Calculated properties

## slab of Ge(110) whose top-layer atoms are each capped with one H, etch step (*Ge)(*GeH)2Ge(CH3) + HCl(g) → (*Ge)(*GeH)GeCl(CH3) + *GeH2 (HCl breaking the Ge-Ge chain bond), simulation cell of 1.36 nm²
transition-state theory on r2SCAN+rVV10 results
remark: this method missed its lab check on barriers; a lower path may exist
log10 of the elementary-step rate per free surface site in s⁻¹ from the gas at p = 1 Torr and T = 25 °C: -24.1
log10 of the elementary-step rate per free surface site in s⁻¹ from the gas at p = 1 Torr and T = 250 °C: -12.2
log10 of the elementary-step rate per free surface site in s⁻¹ from the gas at p = 1 Torr and T = 600 °C: -5.7
decadic logarithm of the barrier-crossing rate constant in s⁻¹ from the adsorbed state at 25 °C: -17.4
decadic logarithm of the barrier-crossing rate constant in s⁻¹ from the adsorbed state at 250 °C: -4.7

## gaseous SiH2(NiPr2), name: (diisopropylamido)dihydridosilicon
binary-encounter-Bethe (BEB) theory on G0W0 levels//ωB97X-D3(BJ) results
remark: not checked against measurements
total EI cross section (50 eV): 23.3 Å²
total EI cross section (70 eV): 24.4 Å²
total EI cross section (100 eV): 23.4 Å²
total EI cross section (200 eV): 18.2 Å²
total EI cross section (500 eV): 10.5 Å²
total EI cross section (1000 eV): 6.32 Å²

## SiH2I2* → SiH2I* + I* on Ru/Si-terminated CsCl-type RuSi(110) with 7.2 Cl/nm² preadsorbed, in-plane cell area 0.97 nm²
harmonic transition-state theory on rev-vdW-DF2 results
remark: this method missed its lab check on clean surfaces' barriers; the layer rearranges into a higher form than its reference, and a lower one may exist; the surface itself rearranges; only an estimate, as no saddle converged
lg(k_rev/s⁻¹) at 300 °C, site-normalised, unit coverages: 5.4

## MgZnO2, Pmc2₁ phase, with 12.5% of Mg replaced by In (2.6 × 10^21 cm^-3), ordered alloy, neutral dopants in a periodic supercell, undoped r2SCAN lattice parameters, without SOC
TASK on r2SCAN geometries results
remark: not checked against measurements
penetration of the Fermi level into the rigid conduction band of the undoped host filled with as many electrons: 1.484 eV
electronic density of states at EF from the undoped band structure, rigidly filled with the same number of conduction electrons: 3.4e+21 per eV per cm³

## amorphous In-Zn oxide (In:Zn = 1:5), Zn atom (neighbours O at 1.94, 2.01 and 2.04 Å; H at 1.66 Å; nearest metal Zn at 2.73 Å; 1.66 Å from the defect) at an O vacancy holding two H (charge 0; as two H on metals; the missing O was bonded to 4 Zn; nearest metals Zn at 1.9 Å, Zn at 1.9 Å, Zn at 2.3 Å, Zn at 2.4 Å and Zn at 3.1 Å)
LAK ΔSCF on r2SCAN geometries results
remark: not checked against measurements; a learned potential made the glass
Zn 2p core-level binding energy shift relative to the Zn average in the defect-free film: 0.44 eV

## amorphous In-Ga-Zn-O (In:Ga:Zn = 1:4:1), O atom (neighbours Ga at 1.80 Å (which has 4 O), Ga at 1.83 Å (4 O); 2.56 Å from the defect) at interstitial H (charge -1; as H on metal; nearest metals Ga at 1.7 Å, Zn at 1.9 Å, Ga at 2.5 Å, Ga at 2.6 Å and Ga at 3.2 Å)
r2SCAN results
remark: not checked against measurements; a learned potential made the glass; usually not the lowest form at this charge; without the cell's charged background, about 0.2 eV higher per unit of positive charge; with the core hole its sign may differ
initial-state O 1s binding energy relative to the average for oxygen in the defect-free film: -0.66 eV
initial-state chemical shift of the O 1s XPS binding energy from the same atom's defect-free value: -0.54 eV

## OH-terminated SiO2(101) (α-cristobalite, single silanols, 4.9 OH nm⁻²), etch step (*O)SiF2(CH3) + HF(g) + NH3(g) → *OH + NH3(g) + SiF3(CH3)(g) (HF breaking the last Si-O back bond, with NH3 as the proton's relay), simulation cell of 1.63 nm²
HSE06-D3(BJ)//r2SCAN+rVV10 results
remark: the saddle covers only a later part of the step
calculated Eg of the thin slab at the TS, surface states included: 7.25 eV

## a regular Si-Si bond with added NH near the interface of SiO2 on Si0.5Ge0.5(001) strained to Si, 1.6 Å into the Si0.5Ge0.5 from interface 1
r2SCAN results
remark: one site in one model; a lower structure may be missing; not checked against measurements
binding energy (positive if bound) relative to a free NH radical, charge 0 before and after: 4.86 eV
binding energy relative to the gas-phase NH radical (positive when bound), Fermi energy at the VBM of Si0.5Ge0.5: 4.86 eV
energy to remove the bound NH as a free radical, with EF at mid-gap of Si0.5Ge0.5: 4.86 eV
binding energy of NH (positive for bound) referenced to the free NH radical, EF at the conduction-band minimum of Si0.5Ge0.5: 4.86 eV

## gas-phase silylation reaction Co(CH2CHCH2)(CO)3 + SiHCl3 → Co(SiCl3)(CO)3 + CH3CHCH2
ωB97X-D3(BJ) results
first reactant's reacting Co–C bond length: 1.99 Å
Mayer bond order of the reacting Co-C bond in the first reactant: 1.93
Hirshfeld charge of Co in the first reactant: -0.02 e
separation between the H and Si atoms of the second reactant's reacting bond: 1.47 Å
H–Si Mayer bond order in the second reactant (reacting bond): 0.94

## gaseous IrCp(CO)2, name: dicarbonyl(cyclopentadienyl)iridium
binary-encounter-Bethe (BEB) theory on G0W0 levels//ωB97X-D3(BJ) results
remark: not checked against measurements
σ_max (total electron-impact ionization): 24.4 Å²
electron energy at the peak of the ionisation cross section: 77 eV

## amorphous In-Ga-Zn oxide (In:Ga:Zn = 1:1:4), In atom (neighbours O at 2.03, 2.15, 2.19 and 2.26 Å; H at 1.78 Å; nearest metal Zn at 3.00 Å; 1.78 Å from the defect) at an O vacancy with one H 2.5 Å away (charge 0; as H on metal; the missing O was bonded to 1 In, 1 Ga and 2 Zn; the metals nearest to the vacant site are Ga at 1.8 Å, Zn at 2.1 Å, In at 2.4 Å, Zn at 2.5 Å and Ga at 3.3 Å)
HSE06 on r2SCAN geometries results
remark: not checked against measurements; a learned potential made the glass; this method's Ga and In couplings were 30 to 70% too small in two measured radicals; the isotropic part lacks core polarization; this form is never the stable one in HSE06
a_iso(¹¹⁵In): -54.1 MHz
¹¹⁵In hyperfine interaction along the principal axis of weakest coupling: -46.5 MHz
¹¹⁵In hyperfine coupling tensor principal component (intermediate in magnitude): -56.7 MHz
¹¹⁵In HFCC (largest-magnitude principal component): -59.1 MHz

## α-PdCl2 (110), reaction Pd(PMe3)* + PMe3(g) → Pd(PMe3)2* at a top Pd atom (originally bonded to 4 Cl), surface area of 1.55 nm² per cell
r2SCAN+rVV10 results
remark: not checked against measurements; a state may be metastable
reaction energy of the ligand's uptake: -1.66 eV

## H loss from W(CH3)6* to give W(CH2)(CH3)5* and H* on the Si-terminated (112) facet of tetragonal-phase WSi2 already covered by 7.2 H adatoms per nm², in-plane cell area 1.24 nm²
r2SCAN+rVV10//rev-vdW-DF2 results
remark: the same calculation in rev-vdW-DF2 missed its lab check on clean surfaces' barriers; any barrier to entering the layer is left out; only an estimate, as no saddle converged
ETS − E(gas-phase reactant): 0.05 eV

## gaseous CuCl(vtms), name: chloro(vinyltrimethylsilane)copper
binary-encounter-Bethe (BEB) theory on G0W0 levels//ωB97X-D3(BJ) results
remark: not checked against measurements
σ_max (total electron-impact ionization): 23.0 Å²
electron energy at the peak of the ionisation cross section: 84 eV

## the reaction Rh(EtCp)(cod)* + O* → Rh(cyclo[CCH2CH2CHCHCH2CH2CH])(EtCp)* + OH* on Rh(100), cod: 1,5-cyclooctadiene
harmonic transition-state theory on RPBE//rev-vdW-DF2 results
remark: an adsorbate's ring lies on the surface, and has nearly left its metal
lg(k_rev/s⁻¹) at 300 °C, site-normalised, unit coverages: -6.1

## amorphous In-Ga oxide (In:Ga = 1:5), Ga atom (bonded to 5 O; 2.72 Å from the defect) at interstitial H (charge -1; as H on metal; nearest metals Ga at 1.5 Å, In at 2.2 Å, Ga at 2.7 Å, Ga at 3.1 Å and Ga at 3.2 Å)
r2SCAN results
remark: not checked against measurements; a learned potential made the glass; usually not the lowest form at this charge; without the cell's charged background, about 0.2 eV higher per unit of positive charge; with the core hole its sign may differ
initial-state Ga 1s binding energy relative to the average for gallium in the defect-free film: 0.29 eV
initial-state chemical shift of the Ga 1s XPS binding energy from the same atom's defect-free value: 0.08 eV

## amorphous ternary oxide containing indium and gallium in a mole ratio of 2 to 1, O atom (bonded to 3 In and 1 Ga at 2.08 to 2.15 Å), pristine, quenched model 8
r2SCAN with semicore states results
remark: such values missed their lab check; a learned potential made the glass
¹⁷O quadrupolar coupling constant C_Q: -2.62 MHz

## the reaction Hf(N(CH3)2)(NH3)(Cp)* → Hf(NH3)(Cp)* + N(CH3)2* on Hf/N-terminated HfN(100)
rev-vdW-DF2 results
transition-state Hf–N bond length for the bond being broken: 3.35 Å
TS imaginary mode frequency with a frozen slab (absolute value): 161 cm⁻¹
net adsorbate charge at the transition state from Bader analysis: -0.29 e
zero-point energy correction to the forward activation energy: -0.01 eV

## freestanding (001)-oriented film of SnO2 in the α-PbO2 structure (Pbcn, 10 cation layers thick), pristine surface, indexed using lattice parameters 4.7, 5.7 and 5.2 Å
r2SCAN+rVV10 results
remark: not checked against measurements
d_1,2 (cation layers numbered from the surface, mean of both surfaces): 2.626 Å
d_2,3 (cation layers numbered from the surface, mean of both surfaces): 2.658 Å
d_3,4 (cation layers numbered from the surface, mean of both surfaces): 2.609 Å
d_4,5 (cation layers numbered from the surface, mean of both surfaces): 2.621 Å
d_5,6 (cation layers numbered from the surface, mean of both surfaces): 2.617 Å

## Ti3SiC2 [P63/mmc], added Na atom, having taken the site of one Si, which it pushed off
r2SCAN results
q_Bader(Na): 0.69 e
local magnetic moment on Na: 0.08 Bohr magnetons
relaxation volume: 17.1 Å^3
nearest Na–Ti separation: 2.77 Å
nearest Na–Si separation: 2.97 Å
nearest Na–C separation: 3.55 Å

## reaction AlH(acac)* → Al(acac)* + H* on Al/Ru-terminated RuAl(110), acac: acetylacetonate
rev-vdW-DF2 results
remark: this method missed its lab check; the top lies below the separated reactants or products
activation barrier relative to the adsorbed reactant: 0.11 eV

## ordered Hf0.5Zr0.5O2 [Pc, no. 7], titanium-lanthanum pair (Ti(Hf)–La(Hf)), polar orthorhombic phase, Hf and Zr in alternate (001) planes, charge 0, spin 1/2, about C1 symmetry, nucleus: Zr with 7 O at 2.03 to 2.24 Å, 3.21 Å from the atom with the most spin
PBEsol on HSE06 geometries results
remark: hardly checked against measurements for such a metal; a lower, rearranged state exists; the isotropic part lacks core polarization
axial hyperfine parameter b of ⁹¹Zr (defined by A∥ = a + 2b): -0.36 MHz

## amorphous Ga-Zn oxide (Ga:Zn = 1:2), Zn atom (bonded to 4 O; 3.88 Å from the defect) at an O vacancy (charge +2; the missing O was bonded to 1 Ga and 2 Zn; nearest metals Zn at 1.7 Å, Ga at 2.6 Å, Zn at 3.1 Å, Zn at 3.2 Å and Ga at 3.3 Å)
r2SCAN results
remark: not checked against measurements; a learned potential made the glass; without the cell's charged background, about 0.2 eV higher per unit of positive charge; with the core hole its sign may differ
initial-state Zn 1s binding energy relative to the average for zinc in the defect-free film: 0.10 eV
initial-state chemical shift of the Zn 1s XPS binding energy from the same atom's defect-free value: -0.18 eV

## gas-phase proton-transfer reaction Mo(CH3O)2F4 + CH3OH → Mo(CH3O)3F3 + HF
ωB97X-D3(BJ) results
first reactant's reacting Mo–F bond length: 1.88 Å
Mayer bond order of the reacting Mo-F bond in the first reactant: 0.85
Hirshfeld charge of Mo in the first reactant: 1.05 e
separation between the H and O atoms of the second reactant's reacting bond: 0.96 Å
H–O Mayer bond order in the second reactant (reacting bond): 0.98